Calculated properties

HSE gives LaNiSb (space group P6_3mc) a calculated bandgap energy of 0.00 eV.
HSE gives MgInCr4Se8 (space group F-43m) a calculated bandgap energy of 0.00 eV.
HSE gives Pd4GeSi3 (space group Pm) a calculated bandgap energy of 0.00 eV.
r2SCAN+rVV10 gives CuAsTeSe (space group R3m) a calculated bandgap energy of 0.39 eV.